compound, symmetry, case, method, result
diamond cubic Si, "Fd-3m, No. 227", single vacancy paired with a hydrogen interstitial defect (V_Si–H_i), DFT-HSE06, total magnetisation (charge state +1) 0 μ_B; total magnetisation (charge state 0) 1 μ_B
zinc-blende GaP, "F-43m, No. 216", zinc incorporated on the gallium sublattice (ZnGa), DFT-HSE06, total magnetisation (charge state -1) 0 μ_B